Relaxed structures from a DFT study of the aqueous cleavage of the Si-N bond of SiF3-N(SiH3)2 (a cluster model of silicon nitride) by H2PO4⁻; 3 further explicit waters

They can include metastable forms and fragments. Learned potentials proposed many of the starting structures.

An intermediate (3 F, 14 H, 1 N, 7 O, 1 P and 3 Si atoms, charge -1, singlet), relaxed in B3LYP-D4 in a continuum of water:
29
pbc="F F F"
F -2.224 -0.004 -2.246
Si -0.777 0.609 -1.573
F 0.74 1.162 -0.973
F -0.316 1.105 -3.067
N -1.637 1.675 -0.501
Si -0.74 2.685 0.611
Si -3.385 1.683 -0.532
O 0.654 -2.353 3.663
P 1.011 -1.867 2.315
O -0.27 -1.34 1.554
O 2.046 -0.688 2.389
O 1.641 -3.011 1.43
O 2.985 0.116 0.133
O -0.328 -0.955 -1.098
O 2.092 -2.245 -1.038
H -1.727 3.451 1.414
H 0.123 3.676 -0.077
H 0.086 1.905 1.563
H -3.974 0.373 -0.159
H -3.848 2.672 0.475
H -3.938 2.104 -1.842
H -0.204 -1.187 0.568
H 1.846 -2.774 0.468
H 2.424 -0.348 1.496
H 2.233 0.605 -0.264
H 2.249 -2.895 -1.74
H -0.98 -1.627 -1.356
H 2.983 -0.726 -0.368
H 1.237 -1.798 -1.245
